| compound | symmetry | functional | ΔE_f [eV atom⁻¹] | observed |
|---|---|---|---|---|
| orthorhombic FeCl₂·2H₂O | Immm | r2SCAN+U+rVV10 | -1.1 | FeCl2(H2O)2 (C2/m): formation enthalpy = -953.1 kJ/mol (298 K) |
| monoclinic Hg₃Te₂S | C2 | r2SCAN+rVV10 | -0.2 | - |
| orthorhombic BeGeN₂ | Pmc2₁ | HSE06 hybrid DFT | -0.7 | - |
| Pd2SbTe | Fm-3m | r2SCAN meta-GGA | -0.1 | - |
| orthorhombic Ca₂CuO₃ | Immm | DFT (PBEsol) | -2.3 | - |
| tetragonal MgMn₃As₂ | P-4m2 | r2SCAN meta-GGA | -0.3 | - |
| rhombohedral Sr₂NiSbO₆ | R-3 | r2SCAN meta-GGA | -2.2 | - |
| tetragonal CeAgSb₂ | P4/nmm | r2SCAN meta-GGA | -0.8 | - |
| SrNiSi2 | Cmcm | DFT (PBE) | -0.5 | - |
| orthorhombic Fe₄Ni₅Ge₃ | Imm2 | r2SCAN meta-GGA | -0.1 | - |
| TlAgCdSe2 | Pnma | r2SCAN+rVV10 | -0.4 | - |
| orthorhombic AlSbO₄ | Pnc2 | DFT (PBE) | -2.0 | - |